tantalum carbide (Fm-3m), V_C–Ar complex by r²SCAN (remark: not checked against measurements; the small cell strains the interstitial, raising its energy) → log10 of the vacancy-to-host-atom ratio at which half of the argon is trapped at 100 °C -66.4, log10 of the vacancy-to-host-atom ratio at which half of the argon is trapped at 400 °C -36.4, log10 of the vacancy-to-host-atom ratio at which half of the argon is trapped at 800 °C -22.5
wurtzite aluminum nitride (P6_3mc), Ti replacing Al next to Mg replacing Al (TiAl–MgAl), charge -1, spin 1/2, about Cs symmetry, nucleus: Ti with 4 N at 1.90 to 2.09 Å, part of the defect and with the most spin by PBEsol on HSE06 geometries (remark: transition-metal guests' couplings missed their lab check; much of the isotropic part may be the PAW potential's error; the orbital term is left out, and may be large) → A_iso(⁴⁷Ti) 27.9 MHz
Ga- and P-codoped o-Hf0.5Zr0.5O2 (Pca2₁), Ga at 6.25% and P at 6.25% of the cation sublattice, fully relaxed, single Hf14Zr14Ga2P2O64 SQS by PBEsol → mean static dielectric constant at fixed strain 25.2, low-frequency dielectric constant along [100], the long axis, at constant strain 21.0, constant-strain static dielectric constant, b-axis component 25.6, ε_33^S (static, polar axis c) 29.0
bare, unpassivated (-111) surface of the monoclinic polymorph of ZrO2, surface Zr atom (bonded to 6 O, and to F of the adsorbate; 1.2 Å below the adsorbate-free surface's top heavy atom) beside intact adsorbed CF4, at a coverage of 0.75/nm² by r2SCAN ΔSCF on r2SCAN+rVV10 geometries (remark: its lab check passed, but had no case like this; its calibration, in a metal, may not carry over; less sure for a transition metal in a compound) → BE(Zr 3d5/2) relative to E_vac of the surface prior to adsorption (single-line experimental calibration) 186.93 eV